Calculated properties

At the r²SCAN level, SrB2O3F2 (P31m) shows a formation energy from the elements of -3.19 eV atom⁻¹.
At the GGA-PBE level, LiSr2ReH6 (Fm-3m) shows a formation energy from the elements of -0.42 eV atom⁻¹.
At the r²SCANh level, Li4Cu2Se3 (P-3m1) shows a formation energy from the elements of -1.01 eV atom⁻¹.
According to GGA-PBE, Ti13Sb3 (Fm-3) has a formation energy from the elements of -0.30 eV atom⁻¹.
According to r²SCAN, VIr2 (Pnma) has a formation energy from the elements of -0.51 eV atom⁻¹.
At the r²SCAN level, La2Cu2O5 (Pbam) shows a formation energy from the elements of -2.39 eV atom⁻¹.
According to r²SCAN+rVV10, Mg2SbI (P-3m1) has a formation energy from the elements of -0.73 eV atom⁻¹.
According to GGA-PBE, CsGaTe2 (C2) has a formation energy from the elements of -0.71 eV atom⁻¹.
According to r²SCAN+U+rVV10, SrCrO2 (Cmcm) has a formation energy from the elements of -2.50 eV atom⁻¹.
At the r²SCAN level, YMg3N3 (R-3m) shows a formation energy from the elements of -1.17 eV atom⁻¹.
At the r²SCAN+rVV10 level, CsV2F7 (Cmcm) shows a formation energy from the elements of -3.30 eV atom⁻¹.
At the GGA-PBE level, Ag3F13 (P1) shows a formation energy from the elements of -0.72 eV atom⁻¹.
At the r²SCAN+rVV10 level, GdSb2 (Cmce) shows a formation energy from the elements of -0.89 eV atom⁻¹.
At the r²SCAN level, LiMn3C (Pm-3m) shows a formation energy from the elements of -0.01 eV atom⁻¹.
According to r²SCANh, calcite-type InBO3 (R-3c) has a formation energy from the elements of -2.31 eV atom⁻¹.
When BiCl3 (phase not stated) is measured, the formation enthalpy is -379.1 kJ/mol (298 K). At the HSE06+D3 level, BiCl3 (R-3) shows a formation energy from the elements of -1.08 eV atom⁻¹.
According to r²SCAN, Mg5Ir2Pt (P4/nmm) has a formation energy from the elements of -0.48 eV atom⁻¹.
At the r²SCAN level, NaIn3Se4 (I422) shows a formation energy from the elements of -0.77 eV atom⁻¹.
At the r²SCAN level, YPtSi (P63/mmc) shows a formation energy from the elements of -1.26 eV atom⁻¹.
At the r²SCAN level, Fe3CoGe4 (R3) shows a formation energy from the elements of 0.08 eV atom⁻¹.
At the HSE06 level, TiF2 (Fm-3m) shows a formation energy from the elements of -3.24 eV atom⁻¹.
When NbBe12 (I4/mmm) is measured, the formation enthalpy is -29.8 kcal/mol (298 K). At the GGA-PBE level, NbBe12 (I4/mmm) shows a formation energy from the elements of -0.15 eV atom⁻¹.
At the r²SCAN level, Sr3Fe9O16 (Cm) shows a formation energy from the elements of -1.87 eV atom⁻¹.
At the r²SCAN+U level, MnHfF6 (Pmn21) shows a formation energy from the elements of -3.66 eV atom⁻¹.